Simulation summary

CdS (P63mc), wurtzite structure, in tension along [10-10], other stresses relaxed; r2SCAN meta-GGA; Cd-S bond length (most elongated bond of this type) under a tensile strain of 12.5% 2.639 Å; Cd-S bond length (most elongated bond of this type) under a tensile strain of 15% 2.673 Å; Cd-S bond length (most elongated bond of this type) under a tensile strain of 17.5% 2.714 Å; Cd-S bond length (most elongated bond of this type) under a tensile strain of 19.4% 2.752 Å; Cd-S bond length (most elongated bond of this type) under a tensile strain of 20% 2.754 Å; Cd-S bond length (most elongated bond of this type) under a tensile strain of 20.3% 2.759 Å